Computed values

Ge5Se7 in C2/m by PBEsol => volume 22.0 Å³ per atom
W2SSeTe2 in P3m1 by BEEF-vdW => volume 23.8 Å³ per atom
Gd3SnN in Pm-3m by MACE-MPA-0 (machine-learned potential) => bulk modulus 87 GPa
CsLiHgF6 in P-31m by vdW-DF3-opt2 (remark: doubtful: it includes the strain energy of another functional's geometry) => energy relative to the P312 order 113.5 meV/atom